Computed values

Q: What does HSE06 ΔSCF on r²SCAN+rVV10 geometries give for a Br atom (in AlBr; bonded to Al) of the adsorbed product of the step O-H* + O-AlBr2* → (O)2AlBr* + HBr (earlier: AlBr3 monomer binds at O-H and loses Br as HBr) on OH-terminated amorphous SiO$_{2}$ (4.1 OH nm⁻²) (adsorbed at a surface density of 0.69 × 10¹⁴ per cm²) (remark: not checked against measurements; one small patch, and a learned potential made the glass; the surface is metastable, as it has a lower form; the product may have lower forms)?
A: The Br 3d5/2 binding energy shift relative to Br bonded to Al in gas-phase AlBr$_{3}$ is -1.30 eV.